First-principles data

Task: estimate the DFT-r2SCAN result for the (010) surface of SrTeO4 [#13] (18.1-Å-thick slab).
Answer: electron affinity 3.22 eV